DFT results

hafnium zirconium titanium silicide HfZrTi2Si4 [Pm, no. 6] by PET-OMat-S (machine-learned potential) => lowest ω_opt(Γ) (< 0 if imaginary) 134.0 cm^-1
strontium hafnium zirconium oxide Sr2HfZrO6 [P4/m, no. 83] by PBEsol => lowest ω_opt(Γ) (< 0 if imaginary) 35.73 cm^-1, one-third of the trace of the high-frequency dielectric tensor 4.563, direction-averaged n(0) 2.136, ne − no 0.018
bismuth aluminum oxide Bi3AlO6 [Imm2, no. 44] by SevenNet-0 (machine-learned potential) => lowest ω_opt(Γ) (< 0 if imaginary) -38.75 cm^-1
beta-Ge3N4 [P63/m] by PBE => lowest ω_opt(Γ) (< 0 if imaginary) 105.2 cm^-1, one-third of the trace of the high-frequency dielectric tensor 5.255
α-copper indium selenide by revPBE+D3 => lowest ω_opt(Γ) (< 0 if imaginary) 44.71 cm^-1
Ru2GeSi [Pmn21] by PET-OMat-S (machine-learned potential) => lowest ω_opt(Γ) (< 0 if imaginary) 110.8 cm^-1
Y2Ga3AlN6 [P3m1] by PET-OMat-S (machine-learned potential) => lowest ω_opt(Γ) (< 0 if imaginary) -152.5 cm^-1
cubic strontium titanium trioxide [Pm-3m, no. 221], uniaxial [111] strain of -0.8% by PBE+U => lowest ω_opt(Γ) (< 0 if imaginary) 119.6 cm^-1
tin(II) oxide [Pmn21, no. 31], (010) in-plane biaxial strain of -3%, no out-of-plane cell relaxation by rVV10 => lowest ω_opt(Γ) (< 0 if imaginary) 92.12 cm^-1
intermetallic LaMnGa2 [P4/mmm, no. 123] by MACE-MPA-0 (machine-learned potential) => lowest ω_opt(Γ) (< 0 if imaginary) 72.33 cm^-1
gadolinium gallium aluminum oxide GdGa2AlO6 [Cm, no. 8] by SevenNet-l3i5 (machine-learned potential) => lowest ω_opt(Γ) (< 0 if imaginary) 64.74 cm^-1
intermetallic HfCo3 [R-3m, no. 166] by PET-OMat-S (machine-learned potential) => lowest ω_opt(Γ) (< 0 if imaginary) 70.21 cm^-1
Rb2LiLuCl6 [R-3m] by WC => lowest ω_opt(Γ) (< 0 if imaginary) -32.34 cm^-1
Ag5PS4Cl2 [Amm2], +3.38% shear strain between [001] and [100] by r2SCAN => lowest ω_opt(Γ) (< 0 if imaginary) 23.69 cm^-1, one-third of the trace of the high-frequency dielectric tensor 5.711, direction-averaged n(0) 2.390
AuReO4 [I41/a] by PBE => lowest ω_opt(Γ) (< 0 if imaginary) -46.39 cm^-1
wurtzite indium monoarsenide [P63mc, no. 186], (0001) biaxial strain, ε = -3% by revPBE => lowest ω_opt(Γ) (< 0 if imaginary) 39.07 cm^-1
gallium aluminum antimonide GaAlSb2 [P2/m, no. 10] by PBEsol => lowest ω_opt(Γ) (< 0 if imaginary) 35.22 cm^-1
CdSnO3 [Pca21] by MACE-MPA-0 (machine-learned potential) => lowest ω_opt(Γ) (< 0 if imaginary) 76.81 cm^-1
lanthanum lutetium oxide [P3m1, no. 156] by MACE-MPA-0+D3(BJ) (machine-learned potential) => lowest ω_opt(Γ) (< 0 if imaginary) 85.68 cm^-1
Ga2TeSe [R3m] by PBE+D3(BJ) => lowest ω_opt(Γ) (< 0 if imaginary) 49.34 cm^-1
thortveitite-type indium pyrosilicate, at 12 GPa by PBEsol => lowest ω_opt(Γ) (< 0 if imaginary) 86.39 cm^-1, one-third of the trace of the high-frequency dielectric tensor 3.413
chalcopyrite AgGaSe2 [I-42d] by PBE => lowest ω_opt(Γ) (< 0 if imaginary) 27.03 cm^-1
hafnium zirconium tin selenide HfZrSn2Se8, nanosheet, -2.4% in-plane uniaxial strain perpendicular to the shortest lattice vector by MACE-MPA-0 (machine-learned potential) => lowest ω_opt(Γ) (< 0 if imaginary) 38.88 cm^-1
wurtzite gallium monophosphide, (10-10) biaxial strain, ε = -2% by LDA => lowest ω_opt(Γ) (< 0 if imaginary) 66.10 cm^-1